Ga2Te5 [C2/m]
functional: r2SCAN+D3(BJ)
volume: 32.0 Å³/atom

Fe6ScGe6 [P6/mmm]
functional: r2SCAN meta-GGA
remark: not the ground state
lattice constant a: 5.057 Å
lattice constant c: 8.138 Å
density: 7.516 g/cm³
mean distance to the nearest neighbour: 2.531 Å
shortest distance between two atoms: 2.497 Å
expt.: a = 5.069, c = 8.077 Å (HfFe6Ge6 type)